Simulation summary

r2SCAN run on a-InGaZnO4, O atom (bonded to 2 Ga and 2 Zn; 3.40 Å from the defect) at interstitial H (charge -1; as a hydroxyl; nearest metals Zn at 2.4 Å, Ga at 2.6 Å, In at 2.6 Å, In at 2.9 Å and Zn at 3.2 Å) (remark: such values missed their lab check; a learned potential made the glass; it may ionize in a larger cell; metals trap two of the electrons, and in HSE06 such forms are almost never as stable as charge +1; includes a lasting rearrangement of the glass) finished: electric quadrupole coupling constant C_Q of the O-17 nucleus = 2.01 MHz, electric field gradient asymmetry parameter = 0.53